Compound  Symmetry  System  Theory  Result
LiBe3NOF8  R3  -  HSE06+D3  calculated energy gap 4.8 eV
MgCdZn2Te4  I-42m  -  r2SCAN with spin-orbit coupling  electronic band gap Eg at the r²SCAN+SOC level 1.57 eV
YCrS3  Pnma  -  DFT (r2SCAN)  net magnetization 0.0 Bohr magnetons per atom
ScHfZrN3  I4mm  spin-orbit: if heavy  the bands' velocities (r2SCAN, with PBEsol's spin-orbit correction)  plasma frequency (r2SCAN, with any SOC correction) 6.87 eV
Zr3Ti5Re  P1  (-211) surface  DFT (r2SCAN)  specific surface energy 2.0 J/m^2
(021) CrPd surface  Cmcm  -  DFT (r2SCAN)  specific surface energy 1.6 J/m^2
GeSiO4  Cmmm  -  r2SCAN+rVV10  net magnetization 0.0 Bohr magnetons per atom
Cu2Ti3Nb2O12  C2  -  hybrid DFT (HSE06)  calculated energy gap 2.5 eV
LiCuO2  I41/amd  -  r2SCAN+U  average volume per atom 9 Å³/atom
TiMoB4  P6/mmm  -  DFT (r2SCAN)  formation energy -0.7 eV atom⁻¹
ordered CdSe1.5S0.5  P21  temperature: 600, bands: hse06, carriers: holes, doping: 19  r2SCAN's bands fitted to HSE06's (with spin-orbit coupling)  energy gap Eg of the band structure used, at the HSE06+SOC level 1.58 eV
InNbO3  R3m  -  a fit to the RPA's screening (on r2SCAN's bands)  range-separation parameter 1.36 Å⁻¹
OF  C2/c  (20-3) surface  r2SCAN+rVV10  specific surface energy 0.1 J/m^2
Li4Au2InSn  P4/mmm  -  DFT (r2SCAN)  net magnetization 0.0 Bohr magnetons per atom
Cu3HgZn2GaGeTe8  P-4  -  hybrid DFT (HSE06)  net magnetization 0.0 Bohr magnetons per atom
NaCu3TiSe4  P-43m  temperature: 300  DFT-PBEsol  lattice thermal conductivity along the most conductive direction at 300 K from the Boltzmann transport equation with PBEsol 1.32 W/m-K; PBEsol-BTE mean phonon thermal conductivity at 300 K neglecting phonon-isotope scattering 1.33 W/m-K; four-phonon scattering fraction for heat-carrying phonons at 300 K (BTE, PBEsol) 16.2 %; mean free path at which the normalised cumulative κph reaches 0.5 at 300 K in PBEsol BTE calculations 7.5 nm; κ_lat (a axis, 300 K, PBEsol BTE) 1.32 W/m-K; κph,b (300 K, PBEsol BTE) 1.32 W/m-K